First-principles data

With r2SCAN and r2SCAN+rVV10, we obtain for BaYCuSe3 [Cmcm, orthorhombic] an ε_s of 14.2.
Calculations on sarcopside-type Ni3(PO4)2 with r2SCAN+U and HSE06 yield a frequency of the most intense IR-active phonon of 1051 cm^-1, an I_IR of the strongest band of 1683 km/mol, a sum of IR intensities of 7784 km/mol and a highest polar LO phonon frequency of 1163 cm^-1.
With r2SCAN+rVV10, we obtain for Mg2In2Te5 [P-3m1] a frequency of the highest phonon mode of 255 cm^-1, a mean phonon frequency of 119 cm^-1, a Debye temperature from the first moment of the phonon density of states of 228 K, a largest gap in the phonon spectrum of 18 cm^-1, an E_ZPE of 22.1 meV/atom and a specific heat at constant volume at 298 K of 0.237 J g⁻¹ K⁻¹.
With r2SCAN, we obtain for KNbS2 [P6_3/mmc, hexagonal] an average on-site force constant of K of 50 N/m, an average on-site force constant of Nb of 291 N/m and an average on-site force constant of S of 165 N/m.
With r2SCAN+rVV10, we obtain for hexagonal GaTe [P6_3/mmc, hexagonal] (evaluated at temperature T = 300 K) a median group velocity of heat-carrying phonons along the direction of highest thermal conductivity of 1.5 km/s and a median phonon scattering time for heat-carrying modes in the direction of best heat conduction of 53 ps.
Calculations on TlInS2-III [P63/mmc] with HSE06+SOC yield an intrinsic thermopower at 600 K of -72 uV/K and an intrinsic thermopower at 900 K of -67 uV/K.
With r2SCAN, we obtain for Ga7AlP8 [F-43m, cubic] a highest longitudinal piezoelectric constant e of 0.14 C/m2, a maximum longitudinal piezoelectric coefficient d_33* of 1.0 pC/N, a largest shear piezoelectric strain coefficient of 1.7 pC/N, a hydrostatic d coefficient magnitude of 0.0 pC/N, a piezoelectric voltage constant g_33 maximized over crystal orientation of 10.0 mV m/N and a (k_t²)_max of 0.1 %.
Calculations on Y2AgAuS4 [P-6m2, hexagonal] with r2SCAN and r2SCAN+rVV10 (remark: has imaginary modes) yield an ε_s of 9.3.